First-principles data

Calculations on an isolated sheet of As2Te3 [C2/m, #12] (1L) with DFT-LDA yield an electron affinity of 4.25 eV.